Computed values

[r2SCAN meta-GGA] Mo (molybdenum) (space group Im-3m), under uniaxial tension along [221], all other stress components relaxed (remark: past the first instability in r2SCAN): smallest molybdenum–molybdenum separation at maximum stress between atoms that were neighbours at zero strain = 2.64 Å, length of the longest original Mo–Mo bond at the stress maximum = 3.41 Å